Calculated properties

We ran PBEsol+DMFT on W2V2CN3 (Cmmm) and found that its largest paramagnetic-state d-shell local moment at long times is 0.549 Bohr magnetons, its largest instantaneous d-electron local moment is 1.852 Bohr magnetons and its quasiparticle mass renormalization is 1.472. When Tl2O2ClBr (Pmm2) is calculated with r2SCAN+D3(BJ), the average volume per atom is 22.1 A^3/atom.